| formula | symmetry | theory | remark | low-frequency dielectric constant |
|---|---|---|---|---|
| HfZr₂TiO₈ | I-4 | PBEsol | - | 48.1 |
| Zn2Ge2AsP3 | C2 | PBE | doubtful | 15.1 |
| NaAgCl₂ | Pmmn | PBEsol | - | 9.1 |
| CaY2Te2Se2 | P2/m | PBEsol | doubtful | 16.2 |
| lead metagermanate (PbGeO₃) | C2/m | PBEsol | - | 17.4 |
| Sc2AlIn3N6 | Cm | r2SCAN | - | 11.4 |
| Mg2GeSiN4 | P21 | r2SCAN | - | 8.5 |
| Sr₂ZnN₂ | Fmmm | PBEsol | doubtful: it relaxed to a cell whose proportions differ from the given one's by over 8% | 17.4 |